First-principles data

HSE06 predicts that NbO8TaY2 [P2, No. 3] (remark: doubtful: it includes the strain energy of another functional's geometry) has an energy of mixing from YNbO4 and YTaO4 in the P2/c structure of 0.434 meV/atom.